Compound; System; Method; Remark; O 1s core-electron binding energy (CEBE) from the adsorbate-free substrate's vacuum level on a scale anchored to one measured line [eV]; Binding energy offset of the oxygen 1s photoemission peak from the substrate's own peak [eV]; O 1s CLS in the initial-state approximation, relative to the substrate peak [eV]; ΔBE_final(O 1s) vs. substrate peak [eV]
α-cristobalite SiO2(101) with 4.9 single silanols per nm²; "O atom (in C6H14O3V; bonded to C and V; one of 2 alike) of the adsorbed product of the step O-H* + VO(OiPr)3 → O-VO(OiPr)2* + iPrOH, coverage 0.61 per nm²"; r2SCAN ΔSCF on r2SCAN+rVV10 geometries; "its lab check passed, but had no case like this; the product may have lower forms"; 537.38; -0.59; 0.51; -1.10